Crystal  Symmetry  Functional  Transverse wave speed cT in a polycrystalline solid [km/s]  Debye temperature ΘD from the average sound velocity [K]
W₂NbMo  P-1, triclinic  SevenNet-l3i5 (machine-learned potential)  2.136  282.2
Hg₂MoWO₈  C2, monoclinic  CHGNet 0.3.0 (machine-learned potential)  1.645  224.1